| Compound | System | Theory | Calculated band gap [eV] | measured |
|---|---|---|---|---|
| ideal β-cristobalite silicon(IV) oxide | (110)-plane biaxial strain: -1% | HSE | 7.11 | unstrained SiO2 (quartz, P3121): band gap = 9.3 eV (single crystal, 298 K, indirect) |